DFT results

According to PET-OMAD-S (machine-learned potential), zinc-blende BP(110) surface [F-43m, No. 216] (thickness t = 9.6 Å) has a surface energy per unit area of 2.2 J m-2. At the PBE+D3(BJ) level, a 2D form of BrClN2Ti2 [Pmm2, No. 25] (1L) (remark: doubtful) shows an electron affinity of 5.5 eV. According to HSE06@PBE, SnSiO4 [P21] has a calculated max. energy gap near EF of 4.195 eV and a calculated E_gap (HOMO-LUMO) of 4.195 eV. According to PBE, a neutral missing O atom (VO) in pyrite-type GeO2 (supercell of 24 atoms, under oxygen-rich conditions) has a ΔEf of 3.8 eV. At the PBE level, LaSbTe(100) surface [P4/nmm, No. 129] (thickness t = 11.1 Å) shows a vacuum work function of 4.3 eV. According to rev-vdW-DF2, a S-on-Se substitution (SSe) in 1T-Se2Ti [P-3m1, No. 164] (1 in every 18 substituted) has a DOS within ~0.4 eV of EF of 0.365 states/eV per atom. At the PBE level, the (001) surface of tetragonal scheelite BiVO4 [I41/a] (11.6 Å film) shows an electron affinity of 4.8 eV. At the PBE level, HfTiVN3 [Imm2] shows a unit cell dimension a of 3.060 Å, a lattice parameter b of 4.351 Å, a unit-cell parameter c of 9.178 Å, a ρ of 8.679 g/cm3, a mean NN distance of 2.125 Å and a shortest interatomic distance of 2.097 Å. According to LDA, Au(111) surface (thickness t = 7.1 Å) has a DOS within ~0.2 eV of EF of 0.322 states/eV per atom. At the PBEsol level, the (001) surface of WGe2 [I4/mmm] (4.1 Å film) shows a vacuum work function of 4.6 eV. According to MACE-MPA-0 (machine-learned potential), a Cl-on-Se substitution (ClSe) in BiCuOSe [P4/nmm, No. 129] (1 in every 8 substituted) has a substitution energy E_sub of -0.7 eV. At the r2SCAN level, CN3TaW3 [P3m1, No. 156] shows a V/N of 10 A^3/atom.